Calculations on CsScO2 in R-3m with r2SCAN+rVV10 yield a shear modulus of elasticity of 61 GPa and an elastic modulus of 153 GPa.

With r2SCAN+U, we obtain for AlTi3O8 in Pmmn a volume of 11 Å³ per atom.

With r2SCAN, we obtain for Co4ZrMg in F-43m a volume of 14 Å³ per atom.

Calculations on AlBiO3 in Pmc21 with DD-RSH-CAM with spin-orbit coupling yield a theoretical DD-RSH-CAM minimum direct gap minus fundamental gap of 0.46 eV.

With the study of adsorption in BEEF-vdW (on RPBE's structures), we obtain for the (001) surface of CoNiSi4 in P4/mmm (slab: large) a BEEF-vdW ensemble spread of the N* binding energy of 0.20 eV.

Calculations on RhLaGe2 in Cmcm with r2SCAN yield a formation energy from the elements of -0.9 eV atom⁻¹.

With r2SCAN+rVV10, we obtain for CsRh4Pd4Zn2As4 in P4/mmm a surface energy of the most stable facet and termination of 0.48 J/m2 and an electron work function for the energetically most favorable surface orientation and termination of 1.05 eV.

With r2SCAN, we obtain for ZnGeO3 in P-31c a volume of 10 Å³ per atom.

With r2SCAN, we obtain for Ta3HfIn3Ba5O18 in P3m1 a volume of 15 Å³ per atom.

With PBEsol, we obtain for Hf5Ge3B in P63/mcm a shear modulus of elasticity of 104 GPa and an elastic modulus of 255 GPa.

Calculations on the (1-10) surface of Y6CdTcSi8O28 in P1 with r2SCAN yield an E_surf of 1.1 J/m2.

Calculations on Mo2V2O11 in C2/m with r2SCAN yield a volume of 14 Å³ per atom.